{"formula": "NbNiAu", "sg": "C2/m", "xc": "DFT-r2SCAN", "bulk resistivity times mean free path along the axis where the product is largest [×10⁻¹⁶ Ω m²]": 20.0}
{"formula": "Ce2Ru2Pb", "sg": "Cmmm", "xc": "DFT-r2SCAN", "bulk resistivity times mean free path along the axis where the product is largest [×10⁻¹⁶ Ω m²]": 48.6}
{"formula": "La2NiPd3Al2", "sg": "P3m1", "xc": "DFT-r2SCAN", "bulk resistivity times mean free path along the axis where the product is largest [×10⁻¹⁶ Ω m²]": 19.6}
{"formula": "Y4NbN5", "sg": "I4", "xc": "DFT-r2SCAN", "bulk resistivity times mean free path along the axis where the product is largest [×10⁻¹⁶ Ω m²]": 18.4}
{"formula": "La2Ag2In3", "sg": "C2/m", "xc": "DFT-r2SCAN", "bulk resistivity times mean free path along the axis where the product is largest [×10⁻¹⁶ Ω m²]": 23.8}
{"formula": "SrPd6As2", "sg": "P4/mmm", "xc": "DFT-r2SCAN", "bulk resistivity times mean free path along the axis where the product is largest [×10⁻¹⁶ Ω m²]": 14.7}
{"formula": "LaHf2CuP4", "sg": "Cmcm", "xc": "DFT-r2SCAN", "bulk resistivity times mean free path along the axis where the product is largest [×10⁻¹⁶ Ω m²]": 77.5}
{"formula": "Zn2Ga3Al2", "sg": "Immm", "xc": "DFT-r2SCAN", "bulk resistivity times mean free path along the axis where the product is largest [×10⁻¹⁶ Ω m²]": 12.6}